| crystal | space group | system | functional | remark | result |
|---|---|---|---|---|---|
| BaPdAuGa | R3m | - | TPSS | - | DOS within ~0.2 eV of E_F 0.537 states/eV per atom; mean Fermi speed 5.915 10⁵ m/s |
| B2 TiCo | Pm-3m | - | LDA | - | DOS within ~0.2 eV of E_F 1.468 states/eV per atom; mean Fermi speed 2.986 10⁵ m/s; highest spin magnetic moment among all atomic sites 0.000 μ_B |
| Ba2SrScO6 | Fm-3m | - | r2SCAN | - | DOS within ~0.2 eV of E_F 1.620 states/eV per atom |
| Sc3SnO | Pm-3m | - | r2SCAN | - | DOS within ~0.2 eV of E_F 0.954 states/eV per atom |
| AgPtCuAl₅ | P4mm, tetragonal | - | LDA | - | DOS within ~0.2 eV of E_F 0.299 states/eV per atom |
| MgLa₃Ru | Pm3̄m, cubic | in the unit cell of MgLa₃Fe | WC | - | DOS within ~0.2 eV of E_F 0.973 states/eV per atom |
| Sn2Mn3S3Se2 | R3m | - | PBEsol | - | DOS within ~0.2 eV of E_F 0.560 states/eV per atom; degree of spin polarisation around E_F -25.74 %; highest spin magnetic moment among all atomic sites 3.998 μ_B |
| Ta₂SnS₂Se₄ | P3m1, trigonal | - | HSE06+D3(BJ) | - | DOS within ~0.2 eV of E_F 0.370 states/eV per atom |
| Nb₂Ru | P3̄m1, trigonal | - | vdW-DF-C09 | - | DOS within ~0.2 eV of E_F 0.495 states/eV per atom |
| Zr₂GeSb₃ | P4̄m2, tetragonal | - | HSE06 | - | DOS within ~0.2 eV of E_F 0.257 states/eV per atom |
| Mn2CoPb | F-43m | on the lattice of Mn2CoGe | r2SCAN | - | DOS within ~0.2 eV of E_F 0.844 states/eV per atom; mean Fermi speed 2.869 10⁵ m/s; degree of spin polarisation around E_F -56.85 %; elastic tensor component C11 173.0 GPa; elastic tensor component C12 199.8 GPa; elastic tensor component C44 99.50 GPa |
| Mg₂AlSi₂ | Immm, orthorhombic | - | N12-SX | - | DOS within ~0.2 eV of E_F 0.276 states/eV per atom |
| chrome carbide | Cmcm, orthorhombic | +3% biaxial strain in (001), no Poisson relaxation | HSE06 | - | DOS within ~0.2 eV of E_F 0.446 states/eV per atom; energy relative to the unstrained structure 36.71 meV per atom; mean in-plane stress σ_∥ (positive = tensile) 21.04 GPa |
| L12 titanium trialuminide | - | -2% axial strain in the [110] direction | PBEsol | - | DOS within ~0.2 eV of E_F 0.587 states/eV per atom; mean Fermi speed 5.157 10⁵ m/s; energy relative to the unstrained structure 4.101 meV per atom; uniaxial stress (tension positive) -4.315 GPa |
| Sc2TaMn2 | Cmmm | - | r2SCAN+rVV10 | - | DOS within ~0.2 eV of E_F 0.849 states/eV per atom; degree of spin polarisation around E_F -50.05 %; highest spin magnetic moment among all atomic sites 1.853 μ_B |
| CaCu₂Sn₂ | P4/nmm, tetragonal | - | HSEsol+SOC | - | DOS within ~0.2 eV of E_F 0.337 states/eV per atom |
| TiMo₂Cu | P4mm, tetragonal | - | r2SCAN | - | DOS within ~0.2 eV of E_F 0.897 states/eV per atom; mean Fermi speed 2.537 10⁵ m/s |
| Mn₇Ni₃ | C2/m, monoclinic | - | HSE06 | not the ground state | DOS within ~0.2 eV of E_F 0.326 states/eV per atom; degree of spin polarisation around E_F -24.18 %; highest spin magnetic moment among all atomic sites 3.684 μ_B |
| AlCu7 | P2/m | - | LDA | - | DOS within ~0.2 eV of E_F 0.285 states/eV per atom |
| NiPdSi₂ | P4mm, tetragonal | - | HSE06 | - | DOS within ~0.2 eV of E_F 0.219 states/eV per atom; mean Fermi speed 7.962 10⁵ m/s |
| W₂Zr₃N₅ | P6̄m2, hexagonal | in the unit cell of W₂Mo₃N₅ | SCAN | - | DOS within ~0.2 eV of E_F 0.209 states/eV per atom |
| PdCo₂Pt₅Ni₂ | P2/m, monoclinic | - | r2SCAN+rVV10 | - | DOS within ~0.2 eV of E_F 0.833 states/eV per atom; degree of spin polarisation around E_F -51.49 %; highest spin magnetic moment among all atomic sites 2.205 μ_B |
| HfPdAu | I4mm, tetragonal | in the unit cell of HfPdCu | BEEF-vdW | - | DOS within ~0.2 eV of E_F 0.355 states/eV per atom; mean Fermi speed 5.705 10⁵ m/s |
| VMoSi₃C₅ | P3m1, trigonal | in the unit cell of TaMoSi₃C₅ | HSE06 | - | DOS within ~0.2 eV of E_F 0.196 states/eV per atom |
| La₂Rh₂PdSn₃ | Amm2, orthorhombic | +2% biaxial strain in (001), no Poisson relaxation | r2SCAN | - | DOS within ~0.2 eV of E_F 0.665 states/eV per atom; energy relative to the unstrained structure 11.37 meV per atom; mean in-plane stress σ_∥ (positive = tensile) 3.670 GPa |
| TiMo₅Al₂ | P4̄m2, tetragonal | - | r2SCAN | - | DOS within ~0.2 eV of E_F 0.517 states/eV per atom |
| BaSbAs | P2₁/m, monoclinic | +1% axial strain in the [001] direction | OFR2 | doubtful | DOS within ~0.2 eV of E_F 0.317 states/eV per atom |
| Mg₆BiSbN | F4̄3m, cubic | ε_biax = +1% in the (001) plane | HSE06 | - | DOS within ~0.2 eV of E_F 0.344 states/eV per atom |
| Sc₅Bi | Cmmm, orthorhombic | - | PBEsol | - | DOS within ~0.2 eV of E_F 1.557 states/eV per atom; Hill shear modulus 29.55 GPa; Hill Young's modulus E_H 76.42 GPa; polycrystalline Poisson's ratio ν (Hill average) 0.293; polycrystalline longitudinal elastic wave velocity v_l 4.422 km s⁻¹; polycrystalline transverse sound velocity 2.392 km s⁻¹ |
| V₅Ir | Cmmm, orthorhombic | at a pressure of 4 GPa | r2SCAN | - | DOS within ~0.2 eV of E_F 0.720 states/eV per atom |
| SnMoGe₂ | Pmc2₁, orthorhombic | - | r2SCAN | - | DOS within ~0.2 eV of E_F 0.207 states/eV per atom |
| Ag₃Al₅ | Pmmm, orthorhombic | - | HSE06 | - | DOS within ~0.2 eV of E_F 0.301 states/eV per atom |